Simulation summary

Task: estimate the r2SCAN result for Ti4In3B2 [C2/m].
Answer: density 6.25 g/cm³, energy above competing phases 37 meV/atom, cohesive energy 4.78 eV/atom and states at Fermi level 0.36 per eV per atom

Q: What does r2SCAN give for Ir2Au3 [Pmmn]?
A: The density is 19.86 g/cm³, the energy above competing phases is 30 meV/atom, the cohesive energy is 4.87 eV/atom and the states at Fermi level is 0.52 per eV per atom.

Q: What does r²SCAN+DMFT at 600 K with a fixed double counting give for TiPdAu3 [Cm] (double counting: fixed, bands: r2scan, kelvin: 600)?
A: The magnetic ions' share of the states at the poorer edge of the gap by DMFT, taken as 0 if there is no gap or a wide band sets it is 0.00 %.

Q: What does r2SCAN give for BaLaNbO5 [P63/mmc]?
A: The calculated least direct gap is 3.84 eV.

Q: What does r2SCAN give for SrCuTiS3 [Cmcm]?
A: The volume is 19 Å³ per atom.

Q: What does r²SCAN+U give for SrCuFeO3 [P4/nmm]?
A: The calculated least direct gap is 1.00 eV.

Task: estimate the r²SCAN+rVV10 result for HfSe6(P2Se6) [P1].
Answer: energy of formation -0.3 eV per atom

Task: estimate the AFQMC on cohesion (against r²SCAN) result for BiAl(BO3)2 [C2].
Answer: correction by AFQMC to the cohesive energy -0.05 eV per atom

Task: estimate the r²SCAN+rVV10 result for BiSbCl8 (011) [P21/c].
Answer: ionization potential 8.2 eV

Q: What does r2SCAN give for Nb5N4 [R-3m]?
A: The energy of formation is -1.1 eV per atom.

Q: What does r2SCAN give for LiBeAlO3 [R3m]?
A: The shear modulus is 130 GPa and the Young's modulus is 311 GPa.

Task: estimate the r²SCAN+U result for CuZn3Fe8O16 [C2].
Answer: calculated band gap 0.8 eV

Task: estimate the r2SCAN result for Sr3Sc3Sb4 [P21/m].
Answer: volume 31 Å³ per atom

Task: estimate the r²SCAN+rVV10 result for TiCu3P2 [C2/m].
Answer: energy of formation -0.5 eV per atom

Task: estimate the r2SCAN result for the (10-11) surface of Sc2BiTe [P63/mmc].
Answer: surface energy 0.8 J/m²

Task: estimate the r2SCAN result for Fe4C [P6122].
Answer: energy of formation 0.2 eV per atom